Calculated properties

[BLYP] fluorite-type nickel disilicide, Mn_Si defect, 1 out of 16: density of states within about 0.4 eV of the Fermi level = 0.303 states/eV per atom, spin polarisation near the Fermi level = -1.97 %, net spin moment of the cell = 3.855 μB, largest spin moment on one atom = 3.235 μB